MN15-L gives the tantalum tungsten sulfide Ta3WS6 [R3] a density of states within about 0.2 eV of the Fermi level of 0.504 states/eV per atom. PET-OMat-S (machine-learned potential) gives the chromium cobalt germanide CrCo2Ge [P4/mmm] (-1.6% biaxial strain parallel to (110)) an energy relative to the unstrained cell of 4.166 meV/atom and a mean in-plane stress, positive in tension of -3.419 GPa. DFT (PBEsol) predicts that As2GaIn4P3 [Imm2] (-1% biaxial strain parallel to (001)) has an energy relative to the unstrained cell of 1.480 meV/atom and a mean in-plane stress, positive in tension of -0.926 GPa. WC gives Rh3IrAl4 intermetallic [P4/mmm] a density of states within about 0.2 eV of the Fermi level of 0.303 states/eV per atom. r2SCAN meta-GGA predicts that FeCo9Ni2 intermetallic [P3m1] has a density of states within about 0.4 eV of the Fermi level of 0.744 states/eV per atom, a spin polarisation near the Fermi level of -65.46 %, an elastic constant C11 of 345.2 GPa, an elastic constant C12 of 204.5 GPa, an elastic constant C13 of 113.6 GPa and an elastic constant C33 of 409.5 GPa. HSE06+D3(BJ) predicts that C14H20CuF12N2O2 [P2/c] has a calculated band gap of 3.79 eV. PBEsol+DMFT gives the yttrium iron germanide YFeGe [P4/nmm] a calculated band gap of 0.00 eV. r2SCAN meta-GGA predicts that the calcium silver germanide CaAgGe [P63/mmc] has a volume of 21.8 Å³ per atom. vdW-DF predicts that VO2 (vanadium dioxide) [Pbcn] has a net moment of 0.33 μB per atom. r2SCAN meta-GGA gives chalcopyrite copper gallium diselenide (+1.6% biaxial strain parallel to (110)) a median energy of the optical transitions of 4.042 eV, an energy relative to the unstrained cell of 4.466 meV/atom and a mean in-plane stress, positive in tension of 2.058 GPa. DFT (PBEsol) predicts that Pt3GeS4 [Pmm2] (on the lattice of Ni3GeS4) has a density of states within about 0.2 eV of the Fermi level of 0.440 states/eV per atom. HSE06+D3 predicts that C4O2S4 [P21/c] (P = 0.5 GPa) has a mean electron mass of 1.95 electron masses. r2SCAN meta-GGA gives the iron cobalt silicide FeCoSi [P3m1] (+2% biaxial strain parallel to (11-20)) a net moment of 1.00 μB per atom. v2-sregTM predicts that the barium cobalt vanadium oxide Ba3CoV2O9 [P-3m1] has a density of states within about 0.4 eV of the Fermi level of 0.220 states/eV per atom, a spin polarisation near the Fermi level of -96.41 % and a largest spin moment on one atom of 2.614 μB. DFT (PBEsol) gives the cesium rubidium hydride CsRbH2 [P4/mmm] (+1.2% biaxial strain parallel to (110)) an energy relative to the unstrained cell of 0.578 meV/atom and a mean in-plane stress, positive in tension of 0.373 GPa. r2SCAN meta-GGA predicts that the magnesium lead tin sulfide MgPb2Sn2S5 [R3m] (remark: doubtful: the gap is so narrow that the bands may be crossed or inverted) has a calculated band gap of 0.12 eV. HSE06 hybrid DFT predicts that Sc6Ru4FeCo intermetallic [P4/mmm] (+2% uniaxial deformation along [100]) has a density of states within about 0.4 eV of the Fermi level of 0.424 states/eV per atom, a spin polarisation near the Fermi level of -14.42 % and a largest spin moment on one atom of 3.084 μB. DFT (PBEsol) gives AlGa5N3Sb3 [Cm] a volume of 17.6 Å³ per atom. DFT (PBEsol) predicts that Br6HgSbTl [P312] has a calculated band gap of 1.78 eV. PET-OMAD-S (machine-learned potential) gives Hg3STe2 [P3m1] a bulk modulus of 44 GPa. r2SCAN meta-GGA predicts that ZrCuSn [Pnma] has a density of states within about 0.4 eV of the Fermi level of 0.420 states/eV per atom. r2SCAN meta-GGA predicts that Nb4Co3Ni intermetallic [Amm2] (remark: without LO-TO splitting) has a top optical phonon of 250 cm⁻¹. rigid-ion Morse (force field) predicts that the strontium barium oxide SrBa4O5 [C2/m] has a bulk modulus of 60 GPa. TPSS gives SrLaGaO4 (strontium lanthanum gallate) [I4mm] a hole mass (harmonic mean over directions) of 2.475 m_e.